Calculated properties

Q: What does r²SCAN with HSE06 band edges give for Cu vacancy in Cu2ZnSnSeS3 in P1 (site 1a at 0.21 0.74 0.47, in the growth that favours it most)?
A: The formation energy with Fermi level at valence band top (charge 0) is 1.01 eV and the formation energy with Fermi level at valence band top (charge -1) is 1.07 eV.

Task: estimate the r²SCAN with HSE06 band edges result for Bi on In's site in Bi2In4S9 in P-3c1 (site 4d at 1/3 2/3 0.32, in the growth that favours it most) (remark: further charges may be stable).
Answer: formation energy with Fermi level at valence band top (charge 0) 0.09 eV